Formula, Space group, Functional, Result
tetragonal Al2InSc5, I4/mcm, DFT (r2SCAN), magnetisation 0.074 T; spin polarisation at Fermi level -6 %
Hf3Ru4Ga, Pmmm, DFT (r2SCAN), absorption of a small sphere in water (400 to 700 nm) 8.8 μm²/μm³; absorption of a small sphere in water (700 to 1350 nm) 5.0 μm²/μm³